Computed values

| Formula | Space group | Functional | Heat of formation [eV/atom] |
|---|---|---|---|
| NaTbW₂O₈ | No. 3 | r²SCAN | -2.73 |
| Th2Zr3Si4 | P21/c | r²SCAN | -0.91 |
| RbTaB₂O₆ | No. 8 | r²SCAN | -2.78 |
| LaRu₂GeAs | No. 107 | r²SCAN | -0.83 |